vacuum-separated Hf<sub>0.5</sub>Zr<sub>0.5</sub>O<sub>2</sub> (001) slab containing 2 cation layers and constructed from the monoclinic structure (space group P21/c), Hf and Zr in alternate planes, with 2 × (O replaced by 2 F) on each face per 27 Å² cell by HSE06 on r2SCAN+rVV10 geometries (remark: this method missed its lab check; the k-mesh can miss a band edge) => bulk-based ionization potential (IP) of the surface with higher E<sub>vac</sub> 10.65 eV, bulk-based ionization potential (IP) of the surface with lower E<sub>vac</sub> 10.55 eV
vacuum-separated ZrO<sub>2</sub> (011) slab containing 8 cation layers and constructed from the monoclinic structure (space group P21/c), with 1 HCl taken up on each face per 38 Å² cell by one-shot HSE06 on r2SCAN+rVV10 orbitals and geometries (remark: this method missed its lab check; sensitive to the arrangement of H; the k-mesh can miss a band edge) => ionization energy from the bulk VBM averaged over both surfaces 8.73 eV